With rev-vdW-DF2, we obtain for atomic H adsorbed on Ir(211) precovered with 2.2 hfac per nm² (1.82 nm² cell, hfac: hexafluoroacetylacetonate) a shortest adsorbate-to-substrate H–Ir bond distance of 1.75 Å.